[r²SCAN+rVV10] In4PbBi2Te [P4mm]: formation energy from the elements = -0.07 eV atom⁻¹